With DFT-PBEsol, we obtain for CsK3NiO4 (Cm) an atomic volume of 19 Å^3/atom. With DFT-r2SCAN, we obtain for a Zn atom occupying a Ga lattice site (Zn(Ga)) in AgGa2AsSe2 (I-4m2) (1-in-10 replacement) a cell length a of 3.980 Å, a c-axis lattice parameter of 18.28 Å, a mean dopant–neighbour distance over the 4 closest atoms of 2.450 Å and a volume change per atom of -0.369 %. With DFT-PBEsol, we obtain for Nb6VPt (I4/mmm) a density of states N(E) averaged over approximately EF ± 0.2 eV of 0.875 states/eV per atom, a polycrystalline shear modulus in the Voigt-Reuss-Hill approximation of 59.62 GPa, an E_Hill of 162.8 GPa, an elastic constant C11 of 273.0 GPa, an elastic constant C12 of 178.0 GPa and an elastic constant C13 of 153.2 GPa. Calculations on a neutral Ta vacancy in HfTaAl4 (F-43m) (24-atom cell, from the pure elements) with DFT-PBEsol yield a formation energy of 2.6 eV. With HISS+SOC, we obtain for a (010)-oriented ordered GaP0.75Sb0.25 surface (Cm) (7.9 Å slab) an electron affinity (EA) of 3.9 eV. Calculations on the (110) surface of BaCuMnSe3 (Cmcm) (3.8 Å film) with optB88-vdW yield a VBM depth below vacuum of 4.7 eV. With PBEsol+SOC, we obtain for SrPo (Fm-3m) (remark: doubtful: it includes the strain energy of another functional's geometry) a formation energy per atom of -1.4 eV atom⁻¹. Calculations on neutral antisite Ti on the W sublattice (Ti(W)) (next to 8 W) in TiW3 (Fm-3m) (supercell of 32 atoms) with r²SCAN+SOC yield a density of states N(E) averaged over approximately EF ± 0.4 eV of 0.898 states/eV per atom.